1. wurtzite AlN (space group P63mc), B on Al's site next to a vacancy of N, charge 0, spin 1/2, about Cs symmetry, nucleus: Al with 3 N at 1.89 to 1.90 Å, 3.36 Å from the atom with the most spin: DD-PBE0 on HSE06 geometries (remark: the isotropic part lacks core polarization) ²⁷Al isotropic hyperfine coupling constant 35.5 MHz, ²⁷Al anisotropic hyperfine constant b (A∥ = a + 2b) 4.59 MHz
2. θ-Al$_2$O$_3$, $\mathrm{Hf_{Al}}$-$\mathrm{N_{O}}$ complex, charge -1, spin 1/2, on the Al site with 6 O at a mean 1.93 Å and the O site with 4 Al at a mean 1.93 Å, about Cs symmetry, nucleus: Al with 6 O at 1.83 to 2.02 Å, 4.44 Å from the atom with the most spin: DD-PBE0 on HSE06 geometries (remark: the isotropic part lacks core polarization) ²⁷Al isotropic hyperfine coupling constant 35.5 MHz, ²⁷Al anisotropic hyperfine constant b (A∥ = a + 2b) 1.67 MHz